First-principles data

| Crystal | Method | Formation energy relative to the atom in crystalline Si [eV] | Energy change in the hop [eV] |
|---|---|---|---|
| Si⁰–Si²⁺–O pathway for silicon migration (entry 46, Si–Si distance of 2.34 Å and Si–O–Si angle of 150°) in model B of the interface between (001) silicon and SiO2 at +6.0% strain | PET-MAD (a learned potential) | 3.20 | -0.0283 |